First-principles data

| Formula | Case | Theory | Remark | 0 K thermochemical threshold energy [eV] |
|---|---|---|---|---|
| gas-phase dissociative ionization e⁻ + MnEt(CO)5 → Mn(CO)5 + C2H5⁺ + 2 e⁻ | - | PBE0-D3(BJ)//ωB97X-D3(BJ) | not checked against measurements | 9.77 |
| gas-phase dissociative ionization e⁻ + NbCl4(SMe) → NbCl4 + SMe⁺ (rearranged) + 2 e⁻ | - | PBE0-D3(BJ)//ωB97X-D3(BJ) | not checked against measurements | 10.06 |
| the gas-phase dissociative ionization e⁻ + ZrF4(OH2) → ZrF4⁺ + H2O + 2 e⁻ | - | CCSD(T)//ωB97X-D3(BJ) | not checked against measurements | 14.84 |
| the gas-phase dissociative ionization e⁻ + Mo(NtBu)Me → Mo(NtBu)⁺ + CH3 + 2 e⁻ | - | CCSD(T)//ωB97X-D3(BJ) | not checked against measurements; some of this molecule's thresholds have a large triples correction | 8.79 |
| gas-phase ion-pair formation e⁻ + Hf(OMe)4(PMe3) → Hf(OMe)4⁻ + PMe3⁺ + e⁻ | - | ωB97M-V//ωB97X-D3(BJ) | not checked against measurements | 9.05 |
| gas-phase dissociative ionization e⁻ + Ru(CO)2(tBu-dad) → Ru(CO)(tBu-dad)⁺ (rearranged) + CO + 2 e⁻ | tBu-dad: 1,4-di-tert-butyl-1,4-diazabutadiene | B2GP-PLYP-D3(BJ)//ωB97X-D3(BJ) | not checked against measurements; a ground state's spin is unsure | 8.01 |
| the gas-phase dissociative ionization e⁻ + MoO2(NEtMe) → MoO2⁺ + NEtMe + 2 e⁻ | - | CCSD(T)//ωB97X-D3(BJ) | not checked against measurements; some of this molecule's thresholds have a large triples correction | 12.52 |
| gas-phase dissociative ionization e⁻ + Ni(allyl)(hfac) → Ni(allyl)⁺ + hfac + 2 e⁻ | hfac: hexafluoroacetylacetonato | ωB97M-V//ωB97X-D3(BJ) | not checked against measurements | 11.56 |
| gas-phase dissociative ionization e⁻ + BMe(NMe2)2 → BMe(NMe2) + NMe2⁺ (rearranged) + 2 e⁻ | - | r2SCAN-D4//ωB97X-D3(BJ) | not checked against measurements | 10.23 |
| gas-phase ion-pair formation e⁻ + P(NMe2)2 → P(NMe2)⁻ + NMe2⁺ (rearranged) + e⁻ | - | CCSD(T)//ωB97X-D3(BJ) | not checked against measurements | 7.86 |
| the gas-phase dissociative ionization e⁻ + Mg(EtCp)(NH2) → Mg(EtCp) + NH2⁺ + 2 e⁻ | - | B2GP-PLYP-D3(BJ)//ωB97X-D3(BJ) | not checked against measurements | 14.63 |
| gas-phase dissociative electron attachment e⁻ + TeCl(NHtBu) → TeCl⁻ + NHtBu | - | PBE0-D3(BJ)//ωB97X-D3(BJ) | not checked against measurements | -0.04 |
| gas-phase dissociative ionization e⁻ + ScCp2(SiH3) → ScCp2 + SiH3⁺ + 2 e⁻ | - | B2GP-PLYP-D3(BJ)//ωB97X-D3(BJ) | not checked against measurements | 10.63 |
| the gas-phase dissociative electron attachment e⁻ + AsCl2(OiPr) → AsCl(OiPr) + Cl⁻ | - | ωB97M-V//ωB97X-D3(BJ) | not checked against measurements | -0.18 |
| gas-phase ion-pair formation e⁻ + MoCl(NCMe)2 → MoCl(NCMe)⁻ (rearranged) + MeCN⁺ + e⁻ | NCMe: acetonitrile | ωB97M-V//ωB97X-D3(BJ) | not checked against measurements; unsure, as CCSD(T) disagrees | 12.10 |
| gas-phase dissociative ionization e⁻ + SbCl2(NEtMe) → SbCl2 + NEtMe⁺ (rearranged) + 2 e⁻ | - | PBE0-D3(BJ)//ωB97X-D3(BJ) | not checked against measurements | 7.56 |